Calculated properties

Within rev-vdW-DF2//r2SCAN+rVV10, the reaction C6H9* + H2O → BuCCH + OH* at a full inhibitor layer of 1-hexyne (bound by BuCCH + OH* → C6H9* + H2O; 5.0 per nm²) on a-HfO2 (6.7 OH/nm²) (in-plane cell area 1.19 nm²) (remark: r2SCAN+rVV10 missed its lab check on layers' densities and losses; one patch of a glass that a learned potential made; other bonds change too; the reference surface relaxed to a lower form) is found to have an activation barrier (from the adsorbed state) of 0.65 eV, a transition-state energy (relative to the separated reactants) of -0.17 eV, a reaction energy (from the separated reactants to the adsorbed products) of -1.06 eV, a reaction energy (from the separated reactants to the separated products) of -0.74 eV and a desorption energy of the gaseous product of 0.32 eV.
HfCl4 adsorbed on a full inhibitor layer of (tert-butyl)(dimethylamino)dimethylsilane (bound by SiMe2(tBu)(NMe2) + H* → SiC6H15* + C2H7N; 2.1 per nm²) on amorphous SiO2 with 4.1 OH per nm² (1.45 nm² cell, gas at 10 Pa) was studied in transition-state theory on ωB97M-V//r2SCAN+rVV10 (remark: not checked against measurements; one patch of a glass that a learned potential made; the slab has a lower form; with estimated vibrations), where its log10 of the equilibrium fractional coverage by the intact molecule, ignoring reactions (250 °C) equals -4.3.